{"formula": "Au2 Pd6 Pt1", "sg": "C2/m", "case": "neutral vacancy on the Pd sublattice (next to 1 Au, 8 Pd and 3 Pt), supercell size: 36 atoms, reference: pure elements", "xc": "DFT-r2SCAN", "energy of formation [eV]": 1.20}
{"formula": "Cu2 Ir1 Mg3", "sg": "P-3m1", "case": "neutral vacancy on the Ir sublattice, supercell size: 48 atoms, reference: pure elements", "xc": "DFT-HSE06", "remark": "doubtful: it includes the strain energy of another functional's geometry", "energy of formation [eV]": 0.94}
{"formula": "K1 Na1 Pd1 S2", "sg": "Cmc2_1", "case": "neutral vacancy on the Na sublattice, supercell size: 50 atoms, reference: pure elements", "xc": "DFT-HSE06", "remark": "doubtful: it includes the strain energy of another functional's geometry", "energy of formation [eV]": 2.88}
{"formula": "Cl3 Pu1", "sg": "P6_3/m", "case": "neutral vacancy on the Pu sublattice, Cl-rich environment, 24 atoms per supercell", "xc": "DFT-PBEsol", "remark": "doubtful", "energy of formation [eV]": -1.64}
{"formula": "Cd2 S3 Se3 Zn4", "sg": "P3m1", "case": "neutral vacancy on the S sublattice (site 3 of 3), supercell size: 48 atoms, reference: pure elements", "xc": "r2SCAN+D4", "energy of formation [eV]": 4.12}
{"formula": "Ti4TaV3Si8", "sg": "Pmm2", "case": "neutral Ti vacancy (site 3 of 4), 32-atom cell, from the pure elements", "xc": "DFT-HSE06", "remark": "doubtful: it includes the strain energy of another functional's geometry", "energy of formation [eV]": 2.12}
{"formula": "Ag1 Ca4 Mg1", "sg": "P4/mmm", "case": "neutral native Ag interstitial, supercell size: 24 atoms, reference: pure elements", "xc": "PET-MAD-S 1.6 (machine-learned potential)", "energy of formation [eV]": 0.10}
{"formula": "Al1 In4 P4 Sb1", "sg": "Imm2", "case": "neutral interstitial Li atom, supercell size: 30 atoms, reference: pure elements", "xc": "DFT-r2SCAN", "energy of formation [eV]": 0.32}
{"formula": "As1 Ga6 Sb5", "sg": "R3", "case": "neutral vacancy on the Ga sublattice (site 2 of 4), supercell size: 24 atoms, reference: pure elements", "xc": "DFT-r2SCAN", "remark": "doubtful", "energy of formation [eV]": 2.26}
{"formula": "Al1 Lu3 O6", "sg": "R-3", "case": "neutral native Lu interstitial, supercell size: 40 atoms, reference: pure elements", "xc": "DFT-r2SCAN", "remark": "doubtful", "energy of formation [eV]": 5.32}
{"formula": "Co5B2Si", "sg": "Fmmm", "case": "neutral B-on-Co antisite (4-fold site), 32-atom cell, from the pure elements", "xc": "DFT (LDA)", "remark": "doubtful: it includes the strain energy of another functional's geometry", "energy of formation [eV]": 0.76}
{"formula": "Ga1 N8 Sc6 Y1", "sg": "Pmm2", "case": "neutral vacancy on the Sc sublattice (site 3 of 6), supercell size: 32 atoms, reference: pure elements", "xc": "r2SCAN+D3(BJ)", "remark": "doubtful: it includes the strain energy of another functional's geometry", "energy of formation [eV]": 9.86}
{"formula": "Hf3 N6 Sc2 Y1", "sg": "C2/m", "case": "neutral antisite Hf on the Sc sublattice, supercell size: 36 atoms, reference: pure elements", "xc": "DFT-r2SCAN", "energy of formation [eV]": 0.82}
{"formula": "B2 Ge1 La3 Rh9", "sg": "P-3m1", "case": "neutral vacancy on the La sublattice (site 2 of 2), supercell size: 30 atoms, reference: pure elements", "xc": "PET-OMAD-S (machine-learned potential)", "energy of formation [eV]": 5.95}
{"formula": "In1 O6 Sr2 Ta1", "sg": "C2/m", "case": "neutral interstitial Li atom, supercell size: 30 atoms, reference: pure elements", "xc": "TPSS", "remark": "doubtful: it includes the strain energy of another functional's geometry", "energy of formation [eV]": 2.37}
{"formula": "Ni2 Rh1 Ta1", "sg": "Amm2", "case": "neutral vacancy on the Ni sublattice (site 1 of 3), supercell size: 32 atoms, reference: pure elements", "xc": "N12", "remark": "doubtful: it includes the strain energy of another functional's geometry", "energy of formation [eV]": 2.34}
{"formula": "Hf5Si4", "sg": "P-31m", "case": "neutral O interstitial, 54-atom cell, Si-rich", "xc": "rMS-RPBEl", "remark": "doubtful: it includes the strain energy of another functional's geometry", "energy of formation [eV]": -1.89}
{"formula": "ZrTiCSe", "sg": "P63mc", "case": "neutral C vacancy, 32-atom cell, from the pure elements", "xc": "r2SCAN+SOC", "energy of formation [eV]": 3.29}
{"formula": "Y5Rh2Pt", "sg": "Fmmm", "case": "neutral Y vacancy (4-fold site), 32-atom cell, from the pure elements", "xc": "DFT-r2SCAN", "energy of formation [eV]": 1.46}
{"formula": "N2 Ni1 S2", "sg": "C2/m", "case": "neutral vacancy on the N sublattice, supercell size: 35 atoms, reference: pure elements", "xc": "DFT (LDA)", "remark": "doubtful: it includes the strain energy of another functional's geometry", "energy of formation [eV]": 2.29}
{"formula": "Al2 Ir1 Mo12 Ni1", "sg": "Pmm2", "case": "neutral vacancy on the Al sublattice (site 1 of 2), supercell size: 32 atoms, reference: pure elements", "xc": "DFT-r2SCAN", "energy of formation [eV]": 3.98}
{"formula": "Al7P2As3Sb2", "sg": "R3m", "case": "neutral P-on-Sb antisite (site 2 of 2), 56-atom cell, from the pure elements", "xc": "DFT-PBEsol", "energy of formation [eV]": -1.12}
{"formula": "Ca6VO8", "sg": "I4/mmm", "case": "neutral Ca interstitial, 30-atom cell, from the pure elements", "xc": "DFT-r2SCAN", "remark": "doubtful: it includes the strain energy of another functional's geometry", "energy of formation [eV]": -2.78}
{"formula": "TaNb3O10", "sg": "P1", "case": "neutral O vacancy (site 10 of 10), 28-atom cell, from the pure elements", "xc": "WC", "remark": "doubtful: it includes the strain energy of another functional's geometry", "energy of formation [eV]": 5.48}
{"formula": "Cu1 Ir1 Mg4", "sg": "P4/mmm", "case": "neutral antisite Cu on the Mg sublattice (13-fold site), supercell size: 24 atoms, reference: pure elements", "xc": "optPBE-vdW", "energy of formation [eV]": 0.75}
{"formula": "Mg2 Sn1 Ti1", "sg": "P4/mmm", "case": "neutral vacancy on the Sn sublattice, supercell size: 32 atoms, reference: pure elements", "xc": "OFR2", "remark": "doubtful: it includes the strain energy of another functional's geometry", "energy of formation [eV]": 2.66}
{"formula": "Sr7In3O2", "sg": "P2/m", "case": "neutral Sr vacancy (site 4 of 4), 24-atom cell, from the pure elements", "xc": "DFT (LDA)", "energy of formation [eV]": 1.79}
{"formula": "Ru2InSn", "sg": "P4/mmm", "case": "neutral In vacancy, 32-atom cell, from the pure elements", "xc": "PET-OMat-S (machine-learned potential)", "energy of formation [eV]": 2.72}
{"formula": "Ge1 O8 Si2 Zn2", "sg": "P-1", "case": "neutral vacancy on the Si sublattice, supercell size: 26 atoms, reference: pure elements", "xc": "SevenNet-0 (machine-learned potential)", "energy of formation [eV]": 11.92}
{"formula": "As6 Ga5 In3 P2", "sg": "P1", "case": "neutral antisite As on the P sublattice (site 1 of 2), supercell size: 32 atoms, reference: pure elements", "xc": "DFT-HSE06", "remark": "doubtful: it includes the strain energy of another functional's geometry", "energy of formation [eV]": 0.06}
{"formula": "Ga2 Os1", "sg": "Fddd", "case": "neutral vacancy on the Os sublattice, Ga-rich environment, 36 atoms per supercell", "xc": "PET-OMAD-S (machine-learned potential)", "energy of formation [eV]": 0.71}
{"formula": "C6 Ge1 Si6 Sn1", "sg": "Cm", "case": "neutral native Sn interstitial, supercell size: 28 atoms, reference: pure elements", "xc": "DFT-r2SCAN", "energy of formation [eV]": 9.88}